Computed values

HSE06, on the structure from r2SCAN+rVV10, of the electrons alone, at long wavelengths run on IrPS (P213, no. 198) finished: birefringence in HSE06 = 0.000, refractive index in HSE06 = 3.445
vdW-DF-cx run on SbSe (P-3m1, no. 164) finished: formation energy = -0.21 eV/atom
HSE06 run on CsNbTe2 (P63/mmc, no. 194) finished: calculated band gap = 0.68 eV
r²SCAN run on Ca16Zr6TiSn9N32 (C2/m, no. 12) finished: bulk modulus = 165 GPa
r²SCAN run on Nd7ThB48 (P4/mmm) finished: formation energy = -0.54 eV/atom
r2SCAN+U run on Na3CaFe2(PO4)3 (C2/c, no. 15) finished: bulk modulus = 91 GPa
HSEsol run on BaAl4C2N2 (P42/m) finished: calculated band gap = 1.75 eV
r2SCAN, from the optical spectrum run on LiY2S3 (C2/m, no. 12) finished: plasma energy of the free electrons = 3.89 eV
r²SCAN run on K2GeH2 (P21/m, no. 11), (10-1) surface finished: surface energy = 0.30 J/m2
r2SCAN, for the best-conducting or the mean polarisation run on Cs3AuBr (Ama2, no. 40) finished: energy of the lowest plasmon for the best-conducting or the mean polarisation = 1.25 eV
Boltzmann equation in r2SCAN+rVV10 run on Ba2CdSe3 (Pnma), temperature: 300 finished: mean lattice thermal conductivity at 300 K by the Boltzmann equation in r2SCAN = 1.40 W/(m K), lattice thermal conductivity in its worst direction at 300 K by the Boltzmann equation in r2SCAN = 1.05 W/(m K), ratio of the best direction's lattice thermal conductivity to the worst's at 300 K by the Boltzmann equation in r2SCAN = 1.83, mean width of the phonons, as a share of their frequency, in r2SCAN with dispersion forces at 300 K = 1.8 %, share of the lattice thermal conductivity that is tunnelling between modes in r2SCAN with dispersion forces at 300 K = 10 %
r²SCAN run on SrMg3Ag2 (P6/mmm, no. 191) finished: formation energy = -0.19 eV/atom
HSE06 run on GaAs finished: lattice thermal conductivity in its best direction at 300 K by the Boltzmann equation in HSE06 = 45.09 W/(m K)
an index that was given by hand run on Ge4O3Se5 (P2, no. 3), gap: HSE06, wavelength: 193, period: 100, width: 30, height: 150 (remark: with an index that was given by hand) finished: wire-grid extinction ratio at 193 nm = 62.4 dB, wire-grid transmittance at 193 nm = 28 %, film's refractive index n at 193 nm = 2.22, film's extinction coefficient k at 193 nm = 1.17
r2SCAN+rVV10 run on Rb7NbBi2Sb2 (Imma, no. 74) finished: formation energy = -0.38 eV/atom
r²SCAN run on Ti2InB2 (P-6m2, no. 187) finished: shear modulus = 128 GPa, Young's modulus = 301 GPa